Hf2AlC MAX phase (P63/mmc) (element: Al) was studied in r2SCAN, harmonic, where its root-mean-square displacement of Al along one axis at 298 K by r2SCAN equals 0.102 Å.